formula; symmetry; system; method; remark; result
4H-carborundum; -; interstitial C adjacent to interstitial C, net spin 1 μB at charge +1 and 0 μB at charge 0; HSE; such values missed their lab check; emission width at 0 K (electron capture at charge +1) 0.50 eV
(Y, W)-codoped t-Hf0.5Zr0.5O2 (P42/nmc) with dopants on 6.25% and 3.12% of cation sites, respectively; -; stress-free, one quasi-random Zr15Hf14Y2WO64 cell; HSE; not checked against measurements; mean optical permittivity 4.57
the gas-phase dissociative electron attachment e⁻ + GaMe2Ph → GaMe2 + Ph⁻; -; -; CCSD(T)//ωB97X-D3(BJ); not checked against measurements; thermochemical threshold energy at 0 K 2.73 eV
F-covered monoclinic ZrO2(-111), 18.0 F atoms/nm²; -; "reaction Zr(NH2)3* + F* + NH3(g) → Zr(NH2)4* + HF(g) at a top Zr atom (originally bonded to 6 F; already out on the surface, 6.4 Å from its lattice site), in a rebuilt form of the surface, 1.33 nm² cell"; HSE06-D3(BJ)//r2SCAN+rVV10; "not checked against measurements; a state may be metastable; includes a rearrangement of the surface; the surface has many rebuilt forms, and lower ones may exist; the surface is metastable, as it has a lower form"; reaction energy of the ligand's uptake 0.85 eV
aqueous-phase reaction of GeH3-OH with water that breaks the Ge–O bond; -; 3 further explicit waters, in pure water, associative path; DLPNO-CCSD(T)/CBS//B3LYP-D4 plus ωB97M-V/SMD solvation; this method missed its lab check; "Gibbs energy of the reactant complex relative to the separated reactants (25 °C) 15.4 kJ/mol; Gibbs energy of the intermediate relative to the separated reactants (adduct, 25 °C) 109.8 kJ/mol; Gibbs energy of the second transition state relative to the separated reactants (Ge-O breaks and 2 H transfers, 25 °C) 114.7 kJ/mol; Gibbs energy of the product complex relative to the separated reactants (25 °C) 13.6 kJ/mol"
SiO2(101) (α-cristobalite, 4.9 single silanols/nm²); -; "band of the bend of OH bonded to Si (the higher in wavenumber of 2 such; one mode per cell) at the reacting site before the step O-Ru(C5H5)* + H2O → O-Ru(OH)* + CpH (earlier: RuCp2 binds at O-H and loses Cp as CpH), 1.6 nm² cell"; rev-vdW-DF2; not checked against measurements; infrared intensity (per cell, field normal to the surface) 9.9 km/mol
ligand redistribution SiH2F2(g) + BH3(g) → SiH3F(g) + BH2F(g); -; -; ωB97X-D3(BJ); -; "Si-F distance (reacting bond in the first reactant) 1.59 Å; Si-F Mayer bond order (reacting bond in the first reactant) 1.12; Hirshfeld charge on the Si in the first reactant 0.53 e; B-H distance (reacting bond in the second reactant) 1.20 Å; B-H Mayer bond order (reacting bond in the second reactant) 0.98; Hirshfeld charge on the B in the second reactant 0.18 e"
rhombohedral lanthanum aluminium oxide; R-3c; Al monovacancy, net spin 3 μB at charge +2 and 2 μB at charge +1; DD-r2SCAN; "the same atoms are lower as another defect; the spin is unsure"; "mass-weighted displacement ΔQ between the charge states (+2/+1) 3.73 amu^½ Å; largest displacement of an atom between the charge states (+2/+1) 0.28 Å"
gas-phase dissociation Mg(OH)(dmap)⁻ → Mg(OH)⁻ + dmap; -; dmap: 1-dimethylamino-2-propoxo; ωB97M-V//ωB97X-D3(BJ); "not checked against measurements; the ion is at best metastable; a dipole-bound anion wouldn't show in this basis"; dissociation energy at 0 K 3.48 eV
non-crystalline InGaZnO4 formed by cooling at 3 kelvin per picosecond; -; "Zn atom (bonded to 4 O; 3.24 Å from the defect) at an O vacancy holding one H (charge -1; as H on metal; the missing O was bonded to 1 In, 1 Ga and 2 Zn; nearest metals Zn at 1.3 Å, Ga at 1.9 Å, Zn at 1.9 Å, In at 2.6 Å and Ga at 3.2 Å)"; HSE06 on r2SCAN geometries; "such values missed their lab check; a learned potential made the glass; it may ionize in a larger cell; metals trap two of the electrons, and in HSE06 such forms are almost never as stable as charge +1"; quadrupole coupling C_Q of ⁶⁷Zn -27.9 MHz
gas-phase protolysis MoHCp(CO)3 + N2H4 → Mo(NH2NH)Cp(CO)3 + H2; -; -; transition-state theory with Eckart tunneling on ωB97M-V//ωB97X-D3(BJ); "this method missed its lab check on rates; part of the path wasn't followed, so the barrier may be higher"; "log10 of the rate constant in cm³ molecule⁻¹ s⁻¹ (100 °C, high-pressure limit) -48.6; log10 of the rate constant in cm³ molecule⁻¹ s⁻¹ (200 °C, high-pressure limit) -41.3; log10 of the rate constant in cm³ molecule⁻¹ s⁻¹ (300 °C, high-pressure limit) -36.5; log10 of the rate constant in cm³ molecule⁻¹ s⁻¹ (400 °C, high-pressure limit) -33.0"
WC (tungsten monocarbide); P-6m2; WC-type structure, in compression along [10-10], other stresses relaxed; r²SCAN; -; "volume change (at 0.8% compressive strain) -0.5 %; volume change (at 2% compressive strain) -1.1 %; volume change (at 4% compressive strain) -2.2 %; volume change (at 6% compressive strain) -3.3 %; volume change (at 8% compressive strain) -4.3 %; volume change (at 10% compressive strain) -5.3 %"